{"compound": "Zr₃Se₂S", "space_group": "#189", "method": "r2SCAN+rVV10", "density [g/cm³]": 6.67, "cohesive energy [eV/atom]": 6.07, "states at Fermi level [per eV per atom]": 0.076}
{"compound": "CuAg₃Si₂Te₆ (011) surface", "space_group": "#1", "method": "r2SCAN+rVV10", "surface energy [J/m²]": 0.40}
{"compound": "WTi", "space_group": "#227", "method": "r2SCAN, from the Fermi surface", "mean plasma frequency [eV]": 6.49}
{"compound": "FeMn₃", "space_group": "#47", "method": "r2SCAN", "density [g/cm³]": 6.92, "energy above competing phases [meV/atom]": 40, "cohesive energy [eV/atom]": 3.55, "states at Fermi level [per eV per atom]": 0.66}
{"compound": "Ca₃Sb₂", "space_group": "#62", "experimental value": "Ca3Sb2 (La2O3 type (D5_2), P-3m1): formation enthalpy -728 kJ/mol (298 K)", "method": "r2SCAN", "energy of formation [eV per atom]": -1.22}
{"compound": "SnAl₆Ga₃LiAs₁₀", "space_group": "#160", "method": "r2SCAN", "net moment [μB per atom]": 0.00}
{"compound": "GaBe₂NiFe₂ (102) surface", "space_group": "#123", "method": "r2SCAN", "work function [eV]": 4.59}
{"compound": "ZnGaGeN3", "space_group": "Cm", "method": "r2SCAN", "density [g/cm³]": 6.08, "energy above competing phases [meV/atom]": 29, "cohesive energy [eV/atom]": 4.17}
{"compound": "Rb3Li4Mg4H5F10", "space_group": "Amm2", "method": "r2SCAN+rVV10", "net moment [μB per atom]": 0.00}
{"compound": "W₃Zr₃Sb₄Te₁₀ (112̄0) surface", "space_group": "#160", "method": "r2SCAN+rVV10", "surface energy [J/m²]": 1.16}
{"compound": "LiC6", "space_group": "P6/mmm", "method": "r2SCAN", "lowest plasma frequency of any direction [eV]": 2.79, "highest plasma frequency of any direction [eV]": 6.94, "plasma frequency along a [eV]": 6.94, "plasma frequency along b [eV]": 6.94, "plasma frequency along c [eV]": 2.79, "root-mean-square Fermi velocity [10⁵ m/s]": 8.58}
{"compound": "pyrite-type RhTe₂", "experimental value": "band gap 0 eV (pyrite type, a metal, no gap)", "method": "r2SCAN+rVV10", "calculated band gap [eV]": 0.00}
{"compound": "NiHgO₃", "space_group": "#148", "method": "r2SCAN+U", "shear modulus [GPa]": 26, "Young's modulus [GPa]": 73}
{"compound": "Ti3SnO7", "space_group": "P21/m", "system": "(101) surface", "method": "r2SCAN", "surface energy [J/m²]": 0.74}
{"compound": "K2BeSi4", "space_group": "F-43m", "method": "r2SCAN", "density [g/cm³]": 2.09, "energy above competing phases [meV/atom]": 81, "cohesive energy [eV/atom]": 3.45}
{"compound": "In4Se3", "space_group": "Pnma", "experimental value": "In4Se3 (Pnnm): band gap 0.65 eV", "method": "r2SCAN", "calculated band gap [eV]": 0.99}
{"compound": "CuNbHf", "space_group": "#129", "method": "r2SCAN", "energy of formation [eV per atom]": -0.10}
{"compound": "PbSeO₃", "space_group": "#160", "method": "r2SCAN", "electronic permittivity by r2SCAN": 4.42}
{"compound": "MgCu₂GeTe₄ (112) surface", "space_group": "#121", "method": "r2SCAN+rVV10", "remark": "may be polar", "surface energy [J/m²]": 0.51}
{"compound": "Pb2Cu3PdO7", "space_group": "P2/m", "method": "r2SCAN", "bulk modulus [GPa]": 137}
{"compound": "Bi₂Y₅O₆F₉", "space_group": "#5", "method": "r2SCAN", "volume [Å³ per atom]": 13.5}
{"compound": "Sr3LaCu2Al2O10", "space_group": "P21", "system": "(001) surface", "method": "r2SCAN", "surface energy [J/m²]": 1.20}
{"compound": "Sn₃CdGeTe₂Se₃", "space_group": "#156", "method": "r2SCANh", "calculated band gap [eV]": 1.18}
{"compound": "Tl2BaSnSe4", "space_group": "P-421c", "system": "temperature: 300", "method": "Boltzmann equation in r2SCAN+rVV10", "mean lattice thermal conductivity in r2SCAN with dispersion forces at 300 K [W/(m K)]": 0.29, "lattice thermal conductivity in its worst direction at 300 K by the Boltzmann equation in r2SCAN [W/(m K)]": 0.29, "ratio of the best direction's lattice thermal conductivity to the worst's at 300 K by the Boltzmann equation in r2SCAN": 1.03, "mean width of the phonons, as a share of their frequency, at 300 K by the Boltzmann equation in r2SCAN [%]": 7.94, "share of the lattice thermal conductivity that is tunnelling between modes at 300 K by the Boltzmann equation in r2SCAN [%]": 48.01}
{"compound": "Be₈Ni₄Co", "space_group": "#166", "method": "r2SCAN", "volume [Å³ per atom]": 8.5}
{"compound": "Sc₂NSe", "space_group": "#194", "method": "r2SCAN", "spin polarisation of the current, negative for the minority spin [%]": 0.00, "lowest plasma frequency of any direction [eV]": 1.03, "highest plasma frequency of any direction [eV]": 4.24, "resistivity times mean free path [10⁻¹⁶ Ω m²]": 16.2, "resistivity times mean free path, along the best axis [10⁻¹⁶ Ω m²]": 11.2, "resistivity times mean free path, along the worst axis [10⁻¹⁶ Ω m²]": 155.0}
{"compound": "Y3Ga3Cr2O12", "space_group": "Ia-3d", "system": "(100) surface", "method": "r2SCAN", "surface energy [J/m²]": 1.75}
{"compound": "Sc5MoTcC7", "space_group": "Amm2", "method": "r2SCAN", "density [g/cm³]": 4.82, "cohesive energy [eV/atom]": 6.68, "states at Fermi level [per eV per atom]": 0.247}
{"compound": "PaInBa₂S₆", "space_group": "#14", "method": "r2SCAN", "remark": "without LO-TO splitting", "top optical phonon [cm⁻¹]": 387}
{"compound": "Ca₂Na₅N", "space_group": "#164", "method": "r2SCAN+rVV10", "volume [Å³ per atom]": 31.2}
{"compound": "Al₃Ca₃SrSi₅", "space_group": "#156", "method": "r2SCAN", "density [g/cm³]": 2.65, "energy above competing phases [meV/atom]": 42, "cohesive energy [eV/atom]": 3.94, "states at Fermi level [per eV per atom]": 0.33}
{"compound": "Cs₂Ge₄O₉", "space_group": "#176", "method": "r2SCANh, of the electrons alone, at long wavelengths", "birefringence": 0.038, "refractive index": 1.761}